First-principles data

With DFT (r2SCAN), we obtain for Ca3GeN in Pm-3m, No. 221 an incompressibility of 60 GPa. Measurements on TiAl (γ, P4/mmm) find a bulk modulus of 110 GPa (298 K). With DFT (r2SCAN), we obtain for TiAl in Cmcm, No. 63 an incompressibility of 122 GPa. With DFT (r2SCAN), we obtain for Ti2Ru in I4/mmm, No. 139 an incompressibility of 175 GPa. With DFT (r2SCAN), we obtain for ScPtP in Pnma, No. 62 an incompressibility of 154 GPa. Calculations on BaRuN3 in Cmcm, No. 63 with DFT (r2SCAN) yield an incompressibility of 91 GPa. Calculations on Hf4CN in Imma, No. 74 with DFT (r2SCAN) yield an incompressibility of 163 GPa. Calculations on BaCu2Ga3 in Cmcm, No. 63 with DFT (r2SCAN) yield an incompressibility of 75 GPa. With DFT (r2SCAN), we obtain for Y2CoRhGa in Imm2, No. 44 an incompressibility of 102 GPa.